DFT results

O vacancy decorated with 2 H near the interface of amorphous SiO2 on amorphous InGaZnO4 (model no. 2), at a depth of 0.5 Å in amorphous SiO2 from interface 2 by TASK (remark: one site in one model; the passivant doesn't stay bonded at the defect; includes a wider rearrangement of the stack; the same calculation in HSE06 missed its lab check) → trap energy ET − EV for the +4/+2 transition, with respect to the a-InGaZnO4 valence band 0.56 eV